Calculated properties

- polar Pca2_1 Hf0.5Zr0.5O2(111) slab between the (0001) faces of two ruthenium electrodes shorted together, hcp ruthenium strained onto a cation-ordered film of 6 cation planes, sharp-interface monodomain model, P relative to the cubic CaF₂-type structure, 1/2 fluorine atom inserted per terminal cation at the upper interface, polarized from top to bottom: r2SCAN+rVV10 (remark: not checked against measurements) out-of-plane polarization in the film's middle as a share of the bulk's 109 %
- a shorted capacitor of wurtzite GaN (0001) between NiAl(110) electrodes, 8 cation planes thick, CsCl-type NiAl strained to fit the film, abrupt single-domain model: r2SCAN+rVV10 (remark: not checked against measurements; a band edge is near the Fermi level in r2SCAN+rVV10, so carriers may spill into the film) out-of-plane polarization in the film's middle as a share of the bulk's 101 %